According to PET-MAD-S 1.6 (machine-learned potential), Sn2Au4SbBi in I4/mmm has a bulk modulus K of 85 GPa. At the DFT-PBEsol level, Ca3ZnAl3Sn2 in P-62m shows an elastic stiffness constant C33 of 88.17 GPa, an elastic stiffness constant C44 of 47.18 GPa, a Hill-averaged Poisson ratio of 0.226, an aggregate compressional wave velocity VP of 5.021 km/s, a transverse elastic wave velocity in the polycrystal of 2.989 km/s and a Debye temperature ΘD from the average sound velocity of 348.2 K. At the rev-vdW-DF2 level, NbRhAl2 in P4/mmm shows a calculated band gap of 0.0 eV. At the DFT-PBEsol level, In3Ga2Bi2 in C2/m shows a formation energy from the elements of 0.1 eV/atom.